Computed values

r2SCAN+rVV10 gives the band of the rock of CH3 bonded to Si (the highest in wavenumber of 3 such; 3 modes per cell) at the reacting site before the step O-SiMe3* + ZrCl4 → O-ZrCl3* + SiMe3Cl (earlier: SiMe3(NMe2) binds at O-H and loses NMe2 as HNMe2) on α-cristobalite SiO2(101) slab bearing 4.9 single silanols (≡Si-OH) per square nanometer of surface (in-plane cell area of 1.6 nm²) a share of the named motion in the band of 68 %.

r2SCAN+rVV10 predicts that the band of the rock of CH3 bonded to C (the 2nd highest in wavenumber of 5 such; 2 modes per cell) at the reacting site after the step SiH3(NiPr2) → SiH3* + NiPr2* on clean (0001) surface of ruthenium (in-plane cell area of 1.0 nm²) (remark: the product may have lower forms) has a share of the named motion in the band of 74 %.